Computed values

## LaPt2Sn (R-3m, no. 166), on the lattice of LaPt2Ga
r2SCAN results
density of states N(E) averaged over approximately EF ± 0.2 eV: 0.550 states/eV per atom
average vF: 6.331 10⁵ m/s
directionally averaged bare plasma frequency: 5.821 eV
Drude plasma frequency for light polarized in the basal plane: 6.513 eV
c-axis Drude plasma frequency: 4.099 eV
orientationally averaged ρλ figure of merit: 10.88 10⁻¹⁶ Ω m²

## Mo3WN4 (P-6m2), -1.6% uniaxial strain along [11-20]
PBEsol results
density of states N(E) averaged over approximately EF ± 0.2 eV: 0.511 states/eV per atom
total energy per atom referenced to zero strain: 4.519 meV/atom
uniaxial stress (tension positive): -9.397 GPa

## Nb5As2P3 (P-6m2, no. 187)
N12 results
density of states N(E) averaged over approximately EF ± 0.2 eV: 0.204 states/eV per atom

## GaP (Fm-3m, no. 225), on the lattice of InP
WC+SOC results
density of states N(E) averaged over approximately EF ± 0.2 eV: 0.682 states/eV per atom
average vF: 7.350 10⁵ m/s

## YScB4 (Immm, no. 71)
r2SCAN results
density of states N(E) averaged over approximately EF ± 0.2 eV: 0.295 states/eV per atom
directionally averaged bare plasma frequency: 5.176 eV
orientationally averaged ρλ figure of merit: 11.76 10⁻¹⁶ Ω m²

## SrAg5Zn (I-4m2, no. 119)
HSE06 results
density of states N(E) averaged over approximately EF ± 0.2 eV: 0.374 states/eV per atom

## Ag3Te2 (P-3m1, no. 164)
HSE06 results
density of states N(E) averaged over approximately EF ± 0.2 eV: 0.386 states/eV per atom

## Ru2GeZn (P4/mmm)
HSE06 results
density of states N(E) averaged over approximately EF ± 0.2 eV: 0.734 states/eV per atom
average vF: 4.721 10⁵ m/s
Hill shear modulus: 104.4 GPa
Young's modulus (Voigt–Reuss–Hill average): 268.4 GPa
elastic tensor component C11: 360.5 GPa
elastic tensor component C12: 162.2 GPa

## Zn2NI (P6_3/mmc, no. 194), at 0.5 GPa
v2-sregTM results
density of states N(E) averaged over approximately EF ± 0.2 eV: 0.118 states/eV per atom

## W2VS3Se3 (Cm)
r2SCAN results
density of states N(E) averaged over approximately EF ± 0.2 eV: 0.367 states/eV per atom

## LaNiGe (I41md)
HSE06 results
density of states N(E) averaged over approximately EF ± 0.2 eV: 0.533 states/eV per atom

## PdZn3 (Cmcm, no. 63)
LDA results
density of states N(E) averaged over approximately EF ± 0.2 eV: 0.324 states/eV per atom

## CrB-type ScSi (Cmcm, no. 63), -2% uniaxial strain along [010]
WC results
density of states N(E) averaged over approximately EF ± 0.2 eV: 0.532 states/eV per atom
average vF: 4.216 10⁵ m/s

## Ti2HfZn (I4/mmm, no. 139), on the lattice of Ti2NbZn
vdW-DF2 results
density of states N(E) averaged over approximately EF ± 0.2 eV: 0.927 states/eV per atom
average vF: 2.167 10⁵ m/s

## ScIr2RhB2 (Cmmm)
HSE06 results
density of states N(E) averaged over approximately EF ± 0.2 eV: 0.236 states/eV per atom

## C49 HfSi2 (Cmcm)
r2SCAN+rVV10+SOC results
density of states N(E) averaged over approximately EF ± 0.2 eV: 0.228 states/eV per atom

## Ti2ZrMo2 (R-3m, no. 166)
r2SCAN results
density of states N(E) averaged over approximately EF ± 0.2 eV: 1.148 states/eV per atom
directionally averaged bare plasma frequency: 3.885 eV
Drude plasma frequency for light polarized in the basal plane: 3.427 eV
c-axis Drude plasma frequency: 4.669 eV
orientationally averaged ρλ figure of merit: 10.25 10⁻¹⁶ Ω m²
basal-plane ρλ: 11.97 10⁻¹⁶ Ω m²

## Nb2W3Mo4 (P-3m1, no. 164), +1% biaxial strain in the (0001) plane, other dimensions held
HSE06 results
density of states N(E) averaged over approximately EF ± 0.2 eV: 0.312 states/eV per atom
total energy per atom referenced to zero strain: 6.186 meV/atom
average in-plane stress (tensile positive): 6.084 GPa

## Hf2TaSi6 (C222, no. 21)
HISS results
density of states N(E) averaged over approximately EF ± 0.2 eV: 0.204 states/eV per atom

## YNiAl (P-62m, no. 189)
rev-vdW-DF2 results
density of states N(E) averaged over approximately EF ± 0.2 eV: 0.793 states/eV per atom

## WMn2Pt (P4/mmm)
optB88-vdW results
density of states N(E) averaged over approximately EF ± 0.2 eV: 0.821 states/eV per atom
average vF: 3.715 10⁵ m/s
near-EF spin polarization: -35.15 %
max. atomic spin moment ms: 1.182 Bohr magnetons

## CuAl (Pm-3m), +2.4% biaxial strain in the (001) plane, other dimensions held
HISS results
density of states N(E) averaged over approximately EF ± 0.2 eV: 0.288 states/eV per atom
average vF: 9.297 10⁵ m/s
average in-plane stress (tensile positive): 4.752 GPa

## 2H-TaTe2 (P6_3/mmc, no. 194)
SCAN results
density of states N(E) averaged over approximately EF ± 0.2 eV: 0.846 states/eV per atom

## Pb2CdSnTe4 (P4mm, no. 99), -0.8% biaxial strain in the (110) plane
optPBE-vdW results
density of states N(E) averaged over approximately EF ± 0.2 eV: 0.117 states/eV per atom
total energy per atom referenced to zero strain: 1.531 meV/atom
average in-plane stress (tensile positive): -0.875 GPa